Computed values

Mg2Sn2P3As [C2], +2.25% biaxial strain in the (001) plane, other dimensions held / HISS (remark: without LO-TO splitting) / top optical phonon 347 cm⁻¹
TiZrV2Si2 [I4mm, #107] / r2SCAN (remark: without LO-TO splitting) / top optical phonon 398 cm⁻¹
HfPd2 [P6/mmm] / PBEsol (remark: without LO-TO splitting) / top optical phonon 222 cm⁻¹
La2InSn3Al4 [Amm2, #38] / MACE-MPA-0 (machine-learned potential) (remark: without LO-TO splitting) / top optical phonon 245 cm⁻¹
MgRhNiIn [F-43m, #216] / rVV10 (remark: without LO-TO splitting) / top optical phonon 265 cm⁻¹
MgHg4STe4 [Imm2, #44], -3% uniaxial strain along [001], other dimensions held / PBEsol (remark: without LO-TO splitting) / top optical phonon 341 cm⁻¹
InGaAl3N5 [R3m] / PBEsol (remark: without LO-TO splitting) / top optical phonon 826 cm⁻¹
MgCu2Se2 [P-3m1, #164] / HSE06 (remark: without LO-TO splitting) / top optical phonon 240 cm⁻¹
VTiSi2C4 [P3m1, #156] / HSE06 (remark: without LO-TO splitting) / top optical phonon 869 cm⁻¹
Rb2PbCd2Te4 [C2/m] / HSE06 (remark: without LO-TO splitting) / top optical phonon 162 cm⁻¹
PrOF [P4/nmm, #129] / PBEsol (remark: without LO-TO splitting) / top optical phonon 444 cm⁻¹
In2Ga2AsBi3 [Pmm2, #25] / PBEsol (remark: without LO-TO splitting) / top optical phonon 200 cm⁻¹
CaZn2PBr3 [Pm, #6] / r2SCAN (remark: without LO-TO splitting) / top optical phonon 376 cm⁻¹
KNa3S2 [P-4m2, #115] / PET-OMat-S (machine-learned potential) (remark: without LO-TO splitting) / top optical phonon 213 cm⁻¹
Hf2SnS3Se3 [P3m1], -3% biaxial strain in the (0001) plane / r²SCAN+D3(BJ) (remark: without LO-TO splitting) / top optical phonon 372 cm⁻¹
Ni4GaGe3 [Im-3m] / HSE06 (remark: without LO-TO splitting) / top optical phonon 226 cm⁻¹